DFT results

CH3Br on the (111) surface of molybdenum / optB88-vdW//rev-vdW-DF2 (remark: the same calculation in rev-vdW-DF2 missed its lab check on binding energies) / adsorption Gibbs free energy ΔG_ads(T, p) at T = 200 °C and p = 10 Pa, harmonic approximation 0.32 eV / adsorption Gibbs free energy ΔG_ads(T, p) at T = 300 °C and p = 10 Pa, harmonic approximation 0.53 eV / adsorption Gibbs free energy ΔG_ads(T, p) at T = 400 °C and p = 10 Pa, harmonic approximation 0.74 eV
Ru(CH2CHCHCH2)(CO)3 adsorbed on Ru(0001) / r²SCAN+rVV10//rev-vdW-DF2 (remark: the same calculation in rev-vdW-DF2 missed its lab check on binding energies) / adsorption Gibbs free energy ΔG_ads(T, p) at T = 200 °C and p = 10 Pa, harmonic approximation -3.46 eV / adsorption Gibbs free energy ΔG_ads(T, p) at T = 300 °C and p = 10 Pa, harmonic approximation -3.14 eV / adsorption Gibbs free energy ΔG_ads(T, p) at T = 400 °C and p = 10 Pa, harmonic approximation -2.83 eV
SiCl2I2 adsorbate on the Si termination of hexagonal MoSi2(10-11) / r²SCAN+rVV10//rev-vdW-DF2 (remark: the same calculation in rev-vdW-DF2 missed its lab check on binding energies) / adsorption Gibbs free energy ΔG_ads(T, p) at T = 200 °C and p = 10 Pa, harmonic approximation 0.69 eV / adsorption Gibbs free energy ΔG_ads(T, p) at T = 300 °C and p = 10 Pa, harmonic approximation 0.96 eV / adsorption Gibbs free energy ΔG_ads(T, p) at T = 400 °C and p = 10 Pa, harmonic approximation 1.22 eV
BH2F on the (111) surface of rhodium / r²SCAN+rVV10//rev-vdW-DF2 (remark: the same calculation in rev-vdW-DF2 missed its lab check on binding energies; some starts fell apart, so it may be short-lived; the slab's lower magnetic state isn't used) / adsorption Gibbs free energy ΔG_ads(T, p) at T = 200 °C and p = 10 Pa, harmonic approximation 0.78 eV / adsorption Gibbs free energy ΔG_ads(T, p) at T = 300 °C and p = 10 Pa, harmonic approximation 0.96 eV / adsorption Gibbs free energy ΔG_ads(T, p) at T = 400 °C and p = 10 Pa, harmonic approximation 1.13 eV
C2H2/RhAl(110) with mixed Al/Rh termination / RPBE//rev-vdW-DF2 (remark: the same calculation in rev-vdW-DF2 missed its lab check on binding energies) / adsorption Gibbs free energy ΔG_ads(T, p) at T = 200 °C and p = 10 Pa, harmonic approximation -0.44 eV / adsorption Gibbs free energy ΔG_ads(T, p) at T = 300 °C and p = 10 Pa, harmonic approximation -0.18 eV / adsorption Gibbs free energy ΔG_ads(T, p) at T = 400 °C and p = 10 Pa, harmonic approximation 0.07 eV
SiH3Br on the Si-terminated (021) facet of TiSi2 in the C49 structure (axis convention a < c < b) / r²SCAN+rVV10//rev-vdW-DF2 (remark: the same calculation in rev-vdW-DF2 missed its lab check on binding energies; some starts fell apart, so it may be short-lived) / adsorption Gibbs free energy ΔG_ads(T, p) at T = 200 °C and p = 10 Pa, harmonic approximation 0.87 eV / adsorption Gibbs free energy ΔG_ads(T, p) at T = 300 °C and p = 10 Pa, harmonic approximation 1.11 eV / adsorption Gibbs free energy ΔG_ads(T, p) at T = 400 °C and p = 10 Pa, harmonic approximation 1.35 eV
SiH3Cl on the (110) surface of tungsten / optB88-vdW//rev-vdW-DF2 (remark: the same calculation in rev-vdW-DF2 missed its lab check on binding energies; some starts fell apart, so it may be short-lived) / adsorption Gibbs free energy ΔG_ads(T, p) at T = 200 °C and p = 10 Pa, harmonic approximation -1.32 eV / adsorption Gibbs free energy ΔG_ads(T, p) at T = 300 °C and p = 10 Pa, harmonic approximation -1.07 eV / adsorption Gibbs free energy ΔG_ads(T, p) at T = 400 °C and p = 10 Pa, harmonic approximation -0.82 eV
Ir(C2H4)2Cp adsorbed on Ir(111) / optB88-vdW//rev-vdW-DF2 (remark: the same calculation in rev-vdW-DF2 missed its lab check on binding energies) / adsorption Gibbs free energy ΔG_ads(T, p) at T = 200 °C and p = 10 Pa, harmonic approximation 0.31 eV / adsorption Gibbs free energy ΔG_ads(T, p) at T = 300 °C and p = 10 Pa, harmonic approximation 0.60 eV / adsorption Gibbs free energy ΔG_ads(T, p) at T = 400 °C and p = 10 Pa, harmonic approximation 0.90 eV
CH3NC(CH3)NCH2/CoSi(100) with mixed Co/Si termination / RPBE//rev-vdW-DF2 (remark: the same calculation in rev-vdW-DF2 missed its lab check on binding energies) / adsorption Gibbs free energy ΔG_ads(T, p) at T = 200 °C and p = 10 Pa, harmonic approximation -0.29 eV / adsorption Gibbs free energy ΔG_ads(T, p) at T = 300 °C and p = 10 Pa, harmonic approximation 0.02 eV / adsorption Gibbs free energy ΔG_ads(T, p) at T = 400 °C and p = 10 Pa, harmonic approximation 0.33 eV